Calculated properties

crystal, space group, functional, result, measured
ordered LaIn0.5Al0.5, Fm-3m, DFT-r2SCAN, formation energy per atom -0.5 eV per atom, -
lepidocrocite (FeO(OH)), Cmc21, "r²SCAN+U+rVV10, by a search for non-collinear orders", total magnetic moment allowing for noncollinear order 0.00 μB per formula unit, -
Mn4GaGeW2O12, P-1, r²SCAN+U, shear modulus G 79 GPa; Young's modulus 209 GPa, -
PdRu2O4, Pm, DFT-r2SCAN, formation energy per atom -0.9 eV per atom, -
Sn2Ge, Pnma, DFT-r2SCAN, formation energy per atom 0.0 eV per atom, -
Co2BPSe6, P1, r²SCAN+rVV10, average volume per atom 18 Å3/atom, -
Cs3Sb2I9, P-3m1, an optimally tuned hybrid (PBE-based), tuned short-range Fock exchange fraction α 41.2 %; second central moment of the Wannier function used in the tuning procedure 2.54 Å², -
iron tungsten oxide (Fe2WO6), R3m, r²SCAN+U, magnetic moment per atom 0.0 Bohr magnetons per atom, -
Fe3O4, P21/m, r²SCAN+U, largest atomic magnetic moment 3.91 Bohr magnetons; net magnetization 0.00 T; energy gain of the FM state over the most stable alternative spin configuration -160 meV per magnetic atom, "Fe3O4 (Fd-3m): ordered moment 3.7 μB (powder, for Fe, 298 K, B (octahedral) site, room temperature uncertain); Fe3O4 (magnetite, Fd-3m): saturation magnetisation 0.6 T (saturation)"
Li3B4O6N, R3, DFT-r2SCAN, magnetic moment per atom 0.0 Bohr magnetons per atom, -
Mn2GeAs, P-6m2, DFT-r2SCAN, shear modulus G 51 GPa; Young's modulus 123 GPa, -
Hf-Ti compound HfTi2, P6/mmm, DFT-r2SCAN, average volume per atom 19 Å3/atom, -